Calculated properties

Tl₃TeBr (C2/m, no. 12) was studied in HLE17, where its calculated smallest direct gap equals 1.504 eV. Within MS-PBEl, Mg₂SnSe₄ (I4̄2m, no. 121) (on the lattice of Mg2GeSe4) is found to have a calculated smallest direct gap of 2.193 eV. Within LC-ωPBE, AlBP2 (P3m1) (at 5 GPa) is found to have a calculated smallest direct gap of 7.304 eV. MgZnSSe (P6₃mc, no. 186) was studied in M05-2X, where its calculated smallest direct gap equals 5.465 eV. Cu₂ZnZrSe₄ (I4̄2m, no. 121) (+1.5% shear strain between [001] and [100]) was studied in HSE12, where its calculated smallest direct gap equals 2.157 eV. Within rVV10, HfZrTiS₆ (P3m1, no. 156) is found to have a calculated smallest direct gap of 0.401 eV. Li₂O (dilithium oxide) (P4₂/mnm, no. 136) (+1% biaxial strain in the (001) plane) was studied in HSEsol, where its calculated smallest direct gap equals 4.925 eV. Within CAM-B3LYP, zincblende beryllium selenide (+1.2% biaxial strain in the (111) plane) is found to have a calculated smallest direct gap of 8.233 eV, an energy relative to the unstrained cell of 2.079 meV/atom and a mean in-plane stress, positive in tension of 2.294 GPa. As measured, unstrained BeSe (zincblende, F-43m) has a smallest direct gap of 5.5 eV (direct gap at zone centre). Within AM05, K3BO3 (P63/m) (on the lattice of Tl3BO3) is found to have a calculated smallest direct gap of 1.453 eV. Within TASK, wolframite indium orthotantalate (P2/c, no. 13) (+0.5% uniaxial strain along [010]) is found to have a calculated smallest direct gap of 5.145 eV. Within r2SCAN meta-GGA, Cd₂Hg₂ZnS₅ (R3m, no. 160) (+1.5% biaxial strain in the (0001) plane) is found to have a calculated smallest direct gap of 0.585 eV. CaHgI₂ (R3̄m, no. 166) (+3% biaxial strain in the (11-20) plane) was studied in r2SCAN0, where its calculated smallest direct gap equals 5.232 eV. Within HSE06 hybrid DFT, CdHg₃ZnS₅ (R3m, no. 160) is found to have a calculated smallest direct gap of 0.919 eV and a hole mass (harmonic mean over directions) of 0.266 m_e. Within HSE06 hybrid DFT, Ga5PSb4 (Imm2) is found to have a calculated smallest direct gap of 0.737 eV. Within M08-SO, LiTiRuP (F4̄3m, no. 216) is found to have a calculated smallest direct gap of 4.860 eV. Within B3LYP, HfSiC₂ (Pmc2₁, no. 26) (-3.6% biaxial strain in the (001) plane, other dimensions held) is found to have a calculated smallest direct gap of 1.344 eV. Within HISS+SOC, Hg₃In₃As₂PSe₃ (Cm, no. 8) (+1.5% biaxial strain in the (010) plane) is found to have a calculated smallest direct gap of 0.485 eV, an energy relative to the unstrained cell of 5.816 meV/atom and a mean in-plane stress, positive in tension of 2.248 GPa. pyrite-type GeN₂ was studied in MS-PBEl, where its calculated smallest direct gap equals 3.214 eV. P₂SSe₂ (R3̄m, no. 166) (on the lattice of As2SSe2) was studied in HSE06+D3, where its calculated smallest direct gap equals 0.933 eV. Within HSE06 hybrid DFT, K₂HgSiSSe₃ (Cm, no. 8) is found to have a calculated smallest direct gap of 2.027 eV. Within HSE06 hybrid DFT, HfSn₃S₈ (R3̄m, no. 166) is found to have a calculated smallest direct gap of 1.736 eV. Within TASK, B7NSb6 (R3) is found to have a calculated smallest direct gap of 2.191 eV. Within HSE06 hybrid DFT, AuBiOSe (Cmme, no. 67) (on the lattice of AuBiOS) (remark: doubtful) is found to have a calculated smallest direct gap of 0.900 eV. 6H-carborundum (P6₃mc, no. 186) (+1% biaxial strain in the (10-10) plane, other dimensions held) was studied in DFT (PBEsol), where its calculated smallest direct gap equals 3.002 eV. Measurements on unstrained SiC (cubic, F-43m) find a smallest direct gap of 6.0 eV (300 K).